Computed values

Al₂AmTe₄ [P4/nbm, #125]; r²SCAN+rVV10; me* (∥ ab) 0.28 m_e; conduction-band effective mass along c 0.20 m_e
Ti5In2Ga [I4/mmm]; r2SCAN; Ti 3d PDOS per atom integrated over occupied states 2.9; DOS-weighted average of E − EF over occupied Ti 3d states -1.28 eV; In 5s PDOS per atom integrated over occupied states 1.1; DOS-weighted average of E − EF over occupied In 5s states -6.32 eV; In 5p PDOS per atom integrated over occupied states 2.5; DOS-weighted average of E − EF over occupied In 5p states -3.23 eV
ScRhIn [P6̄2m, #189]; r2SCAN; density of electronic states at εF 0.63 per eV per atom
Mg5ZnN4 [Pmmn]; r²SCAN shifted to the HSE06 gap; n(0) 2.21; electronic dielectric constant 4.87; n(589 nm) 2.39; zero-frequency electronic birefringence Δn(0) 0.092; 589 nm birefringence 0.113; energy at which direct absorption first reaches 1 per micrometre 2.25 eV
Tl₃Zn₂CrF₉ [C2/m, #12]; r²SCAN+U; m*_DOS (electrons) 1.2 m_e; effective density of states in the conduction band at 300 K 3.2e+19 cm⁻³; spacing of the two lowest conduction bands in the spin channel of the CBM 0.87 eV; energy of the opposite-spin conduction band minimum above the CBM 0.15 eV; hole mass 5.5 m_e; effective hole mass for density of states calculations 3.8 m_e
Cs₂Mo₄O₁₃ (caesium tetramolybdate) [P1̄, #2]; r²SCAN + spin-orbit coupling; valence-band spin splitting 0.00 meV; α (VB spin splitting) 0.00 eV Å; magnitude of the conduction-band spin splitting 0.00 meV; k-linear conduction-band spin-splitting coefficient 0.00 eV Å
C8H14CuO12 [P21]; r²SCAN+rVV10; μ0M 0.039 T
Ca₂Pd₄GaAs₃ [P4̄m2, #115]; r2SCAN; imaginary part of the interband dielectric function at 0.5 eV 82; imaginary part of the interband dielectric function at 0.75 eV 39; imaginary part of the interband dielectric function at 1 eV 27; imaginary part of the interband dielectric function at 1.25 eV 21; imaginary part of the interband dielectric function at 1.5 eV 17; imaginary part of the interband dielectric function at 2 eV 9.1
ZnInAlO₄ [Cmcm, #63]; r2SCAN; elastic stiffness constant C11 271 GPa; elastic stiffness constant C12 86.2 GPa; elastic stiffness constant C13 80.9 GPa; elastic stiffness constant C22 324 GPa; elastic stiffness constant C23 167 GPa; elastic stiffness constant C33 347 GPa
CsY(SeO₄)₂ [P3̄, #147]; r2SCAN; formation energy per atom -1.71 eV/atom
KYTi2O6 [C2/c]; r2SCAN; O 2p PDOS per atom integrated over occupied states 4.9; centroid of the occupied O 2p PDOS (E_VBM = 0) -1.59 eV
BaGa₂Br₈ [P2/c, #13]; r²SCAN+rVV10; formation energy per atom -1.39 eV/atom